Q: What does r2SCAN+rVV10 give for rhombohedral Ag₂I₆Tc (space group No. 148)?
A: The formation energy from the elements is -0.2 eV per atom.

Task: estimate the DFT-r2SCAN result for tetragonal NSeU (space group No. 129).
Answer: cell volume per atom 17 A^3/atom

Q: What does DFT-PBE give for monoclinic Be₂La₂O₅ (space group No. 15)?
A: The calculated VBM–CBM gap is 3.4 eV.

Task: estimate the PBEsol against the same mixture result for cubic GeNiZn (space group No. 216) (compare: mixture).
Answer: PBEsol decomposition energy ΔE_decomp (compound minus competing-phase mixture) 69 meV atom⁻¹

Task: estimate the DFT-r2SCAN result for cubic GdRh₃Se (space group No. 221).
Answer: formation energy from the elements -0.2 eV per atom

Task: estimate the DFT-r2SCAN result for orthorhombic NZnZr₃ (space group No. 63).
Answer: shear modulus of elasticity 84 GPa and E-modulus 210 GPa

Q: What does DFT-r2SCAN give for tetragonal CeCo₂P₄ (space group No. 139)?
A: The formation energy from the elements is -0.8 eV per atom.

Task: estimate the DFT-r2SCAN result for Sc4Ru3Cu4Zn7 (space group P4/mmm).
Answer: formation energy from the elements -0.3 eV per atom

Task: estimate the DFT-PBE result for Ni2MnGa (space group Fm-3m).
Answer: largest site-resolved magnetic moment 3.32 Bohr magnetons, μ_0M_s 0.98 T, absolute spin polarisation at the Fermi level 31 % and energy gain of the FM state over the most stable alternative spin configuration 64 meV per magnetic atom
Experimentally, Ni2MnGa (Fm-3m) has an ordered moment of 2.27 μB (for Mn, 230 K, Mn on Mn site) and a saturation magnetisation of 0.603 T (Heusler, 290 K).

Q: What does DFT-PBE give for titanite-type CaGe₂O₅ (space group No. 15)?
A: The magnetic moment per atom is 0.0 Bohr magnetons per atom.

Q: What does DFT-r2SCAN give for Np2IrGa8 (space group P4/mmm)?
A: The calculated VBM–CBM gap is 0.0 eV.

Task: estimate the r2SCAN+U result for Bi2Mn2O7 (space group Fd-3m).
Answer: formation energy from the elements -1.6 eV per atom

Task: estimate the r2SCAN+U result for rhombohedral F₆MnNi (space group No. 148).
Answer: calculated VBM–CBM gap 2.7 eV

Task: estimate the r2SCAN+rVV10 result for monoclinic Bi₂Se₅Tl₃ (space group No. 12).
Answer: density 8.24 g/cm^3, energy relative to competing phases 35 meV atom⁻¹, E_coh per atom 3.01 eV per atom and electronic density of states at the Fermi level N(EF) 0.36 per eV per atom

Q: What does DFT-r2SCAN give for tetragonal Al₄Ba (space group No. 139)?
A: The bulk modulus is 54 GPa.

Task: estimate the DFT-PBE result for cubic Se (space group No. 229).
Answer: magnetic moment per atom 0.0 Bohr magnetons per atom